DFT results

Calculations on Al–Cl bond cleavage in Al(CH₃CH(CH₂)CH₃)3Cl* to give Al(CH₃CH(CH₂)CH₃)3* and Cl* on the Al-terminated (10-11) surface of Ni₂Al₃ with r2SCAN+rVV10//rev-vdW-DF2 (remark: this method puts whole depositions too far uphill) yield a ΔE of reaction with adsorbates at infinite separation of -0.23 eV.
With RPBE//rev-vdW-DF2, we obtain for the reaction Al(N(CH3)2)* + H* → Al* + HN(CH3)2* on Al-terminated D023-ZrAl3(110) (remark: this method puts whole depositions too far uphill) a ΔE of reaction with adsorbates at infinite separation of -0.11 eV.